Computed values

[HSE06//r2SCAN+rVV10] hydroxylated α-Al2O3(1-102), with 4.1 terminal OH and 4.1 bridging OH per nm², after replacing 8.2 OH per nm² by F, 1.22 nm² surface cell (remark: a rebuilt layer, which a real surface needn't reach; the starting surface has a lower form): Ev of the slab's upper half relative to E_vac = -8.55 eV, local LUMO energy in the slab's upper half (vacuum level as zero) = -2.43 eV
[B3LYP-D4/C-PCM] 3rd TS of Sc-O scission in Sc₂O₃ wet etching (etchant H₃PO₄, water solvent, cluster model Sc(OH)F(H₂O)-OSc(OH)₂(H₂O)), 3 further explicit waters, etchant at 1 mol/L, a path on which the metal first binds the new group; at this point: Sc-O breaks: Sc–O_LG distance (LG: leaving group) = 2.782 Å
[a mean-field microkinetic model on r2SCAN+rVV10//rev-vdW-DF2 (worse than guessing on published processes)] thermal ALD of Rh on Rh(211) from Rh(CH2CHCHCH2)Cp, then O3, then H2, doses: 10 Pa for 2 s then 100 Pa for 10 s then 100 Pa for 10 s, with 5 s purges (remark: this model missed its lab check; every site acts as a step edge in the model; the precursor already loosens a ligand as it lands; the model has no sink for the precursor's carbon, so any that stays limits growth; saturation is unsure, as dense layers rebuild the surface; the slab's lower magnetic state isn't used): lower limit of the ALD temperature window (scanned from 50 to 400 °C) = 150 °C
[DFT-HSE06] h-boron nitride, N(B)-V(B) pair, at the measured lattice, charge 0, spin 1/2, about Cs symmetry, nucleus: N with 3 B at 1.44 to 1.49 Å, 2.46 Å from the atom with the most spin (remark: the sign means little, as η is near 1): ¹⁴N nuclear quadrupole coupling constant = 0.23 MHz, EFG asymmetry parameter η = 0.94
[DFT-r2SCAN] amorphous Ga-Zn oxide (Ga:Zn = 2:1), O atom (neighbours Ga at 1.86 Å (which has 3 O), Ga at 1.87 Å (4 O), Ga at 2.06 Å (5 O); 2.69 Å from the defect) at an O vacancy with one H 3.6 Å away (charge 0; as H on metal; the missing O was bonded to 2 Ga and 1 Zn; the metals nearest to the vacant site are Ga at 1.6 Å, Ga at 1.8 Å, Zn at 2.1 Å, Ga at 3.2 Å and Ga at 3.3 Å) (remark: a learned potential made the glass; this form is never the stable one in HSE06): integrated s spin density within the atom's PAW sphere = 0.006 electrons, p-orbital spin population in the atom's PAW sphere = 0.068 electrons
[RPBE//r2SCAN+rVV10] InF₃(011̄2) facet, ligand transfer F* + AlCl(CH3)2 → Cl* + AlF(CH3)2, which hands Cl to a top In atom (originally bonded to 6 F; already with 1 Cl in place of as many F), 1.17 nm² surface cell (remark: not checked against measurements): energy of adsorption before the reaction step (negative if bound) = -1.18 eV
[DFT-r2SCAN] amorphous ternary oxide containing indium and zinc in a mole ratio of 2 to 1, O atom (bonded to 3 In; 3.57 Å from the defect) at an O vacancy holding one H (charge +1; as H on metal; the missing O was bonded to 3 In and 1 Zn; nearest metals In at 2.0 Å, Zn at 2.2 Å, In at 2.2 Å, In at 2.7 Å and Zn at 3.3 Å) (remark: such values missed their lab check; a learned potential made the glass): electric quadrupole coupling constant C_Q of the O-17 nucleus = 1.96 MHz, EFG asymmetry parameter η = 0.45
[r2SCAN ΔSCF on r2SCAN+rVV10 geometries] α-cristobalite SiO₂(101) surface with 4.9 single silanol groups per nm², O atom (in C4H13N2OSi; bonded to H and Si; accepting an H bond from O, donating an H bond to O) of the adsorbed product of the step O-SiH(NMe2)2* + H2O2 → O-Si(NMe2)2(OH)* + H2O (earlier: SiH(NMe2)3 binds at O-H and loses NMe2 as HNMe2), surface concentration Γ = 0.61 nm⁻² (remark: not checked against measurements; the product may have lower forms): O 1s core-electron binding energy shift (ΔCEBE) from the O with bonded neighbours H and O in H₂O₂ vapour = -2.34 eV, initial-state contribution to the O 1s core-level shift relative to O bonded to H and O in gaseous H₂O₂ = -0.78 eV, final-state (screening) part of the O 1s shift relative to O bonded to H and O in gaseous H₂O₂ = -1.56 eV